Computed values

HSE06@PBE gives GaBP2 [P3m1] a calculated smallest direct gap of 1.847 eV. GW (G0W0 from PBE) gives rock-salt BaSe [Fm-3m] (-0.5% uniaxial strain along [110]) a calculated smallest direct gap of 3.303 eV. In experiments on unstrained BaSe (NaCl type, Fm-3m), the smallest direct gap is 3.66 eV (single crystal, 2 K, direct gap at X point). DFT-PBEsol gives InAlPAs [Pmm2] a calculated smallest direct gap of 1.007 eV. hybrid DFT (HSE06) predicts that pyrite-type ruthenium diselenide has a calculated smallest direct gap of 1.218 eV. DFT-PBE gives sphalerite (zinc sulfide) (+0.5% uniaxial strain along [111]) a calculated smallest direct gap of 2.201 eV. When ZnS (sphalerite, F-43m) is measured, the band gap is 3.8 eV (p-type). hybrid DFT (HSE06) predicts that KMgH3 [Pm-3m] (-2.25% uniaxial strain along [111], other dimensions held) has a calculated smallest direct gap of 5.963 eV. HSE06@PBE predicts that GaAlN2 [P3m1] (+3% biaxial strain in the (0001) plane) has a calculated smallest direct gap of 3.731 eV. GW (G0W0 from PBE) predicts that zincblende aluminum phosphide [F-43m] has a calculated smallest direct gap of 4.121 eV. When it is measured, the smallest direct gap is 3.6 eV (cubic, 4.2 K, at Γ point).